| Compound | Space group | Case | Functional | Average nearest-neighbor distance [Å] | Shortest S–neighbor distance in the first coordination shell [Å] | Longest S–X distance (X = first-shell neighbor) [Å] |
|---|---|---|---|---|---|---|
| trigonal ZrW3S7Te | P3m1 | +1.6% (0001) biaxial strain, out-of-plane dimension fixed | r2SCAN+D3(BJ) | 2.487 | 2.427 | 2.527 |